DFT results

NiAs₂O₆ in P3̄1m, face: (1 0 2) by DFT-r2SCAN -> elongation ratio of the Wulff shape 1, sphericity (Wulff construction) 0.92, formation energy E_f of 5 nm NPs -1.223 eV per atom
barium tritelluride in P4̄2₁m, gap: HSE06, wavelength: 589, thickness: 500 by r2SCAN with independent particles and HSE06's gap, where absorption reaches 1 per μm (remark: by direct transitions alone, 0.21 eV above the indirect gap) -> optical absorption edge taken at α = 1 μm⁻¹ 1.73 eV
CdZn₂Te₃ in Cc by HSE06 with spin-orbit coupling where it matters, at 300 K -> density of states effective mass of holes calculated with the HSE06 hybrid functional 0.69 m_0
monoclinic indium tantalate, neutral missing O atom by DFT-r2SCAN -> change in net spin moment caused by a single vacancy 0.00 Bohr magnetons
Ba₂Sc₂O₅ in Pbam by r2SCAN+rVV10 -> net spin moment 0.0 μB/atom
VCo₄Be₃ in Im3̄m by DFT-r2SCAN -> ⟨γ⟩_Wulff 2.988 J m⁻², equilibrium crystal shape (ECS) flatness 1, elongation ratio of the Wulff shape 1, sphericity (Wulff construction) 0.96, formation energy E_f of 5 nm NPs 0.030 eV per atom
Cu₂C₃S₃ in P1̄ by r2SCAN+rVV10 -> K0 68 GPa
Sr2AgZn in Amm2, (001) surface by DFT-r2SCAN -> surface energy per unit area 0.4 J m⁻²
(023) CaIrO3-type ferric oxide surface by r2SCAN+U+rVV10 (remark: may be polar) -> surface energy per unit area 1.4 J m⁻²; vs measured: Fe2O3 (haematite, R-3c): mean surface energy 1.357 J/m² (surface free energy in vacuo)
HfZr4N6 in Cmcm by DFT-PBEsol -> average volume per atom 12 A^3/atom
double perovskite Sr₂LaBiO₆ by DFT-HSE06 -> computed lowest direct bandgap 4.03 eV, computed band gap with SOC 3.65 eV, crystallographic density Dx 6.53 g/cm^3, decomposition energy (negative if stable) -13 meV per atom
Ba₂₄Pt₃Ti₂₀SnO₇₂ in P3m1 by DFT-r2SCAN -> crystallographic density Dx 6.31 g/cm^3, decomposition energy (negative if stable) 4 meV per atom, cohesive energy (E_coh) 6.22 eV per atom
Sr2Rh2Ga in C2/c by r2SCAN+rVV10 -> K0 71 GPa
Ti₂Cu₃ in P4/nmm by DFT-r2SCAN -> K0 150 GPa
L-Mg₂NF by G₀W₀@r2SCAN -> computed smallest vertical QP gap minus fundamental QP gap (G₀W₀ without e–h interaction) 0.10 eV
CaRhBi in Pnma by r2SCAN+rVV10 -> crystallographic density Dx 8.55 g/cm^3, decomposition energy (negative if stable) 24 meV per atom, cohesive energy (E_coh) 4.18 eV per atom, total DOS at the Fermi energy 0.50 per eV per atom
(213̄0) Gd₃Rh₂Tl₃ surface in P6̄2m by DFT-r2SCAN -> surface energy per unit area 1.0 J m⁻²
Ti₈NiZn₃ in P4/mmm by DFT-r2SCAN -> average volume per atom 16 A^3/atom
Cd4ZnTe5 in R3m by DFT-r2SCAN -> heat of formation -0.6 eV per atom
Ag₄Ir₃BS₈O₃₂ in C2/m by DFT-HSE06 -> computed band gap with SOC 3.72 eV, crystallographic density Dx 4.89 g/cm^3, decomposition energy (negative if stable) 92 meV per atom
(110) wurtzstannite Cu₂HgGeS₄ surface by DFT-r2SCAN -> surface energy per unit area 0.3 J m⁻²
(100) Ca₂TaMoO₆ surface in P2₁/c by r2SCAN+U+rVV10 -> surface energy per unit area 1.8 J m⁻²
CaY3Ag4 in P4/mmm by DFT-r2SCAN -> heat of formation -0.3 eV per atom
chromium vanadate-III by r2SCAN+U -> heat of formation -2.4 eV per atom